Computed values

According to r²SCAN+rVV10, dichlorodimethylsilane adsorbed on clean Ru(0001) (1.01 nm² cell) has a shortest distance from the molecule's Cl to the surface's Ru of 2.61 Å and a net Bader charge of the adsorbed molecule of 0.01 e.